Computed values

CuInP2S6 monolayer (CuInP2S6-type), in a form with the mobile ion in the middle plane, moved towards the other metal, on the polar form's lattice by r2SCAN+rVV10 (remark: not checked against measurements) → energy relative to the polar form 230.16 meV per 10-atom cell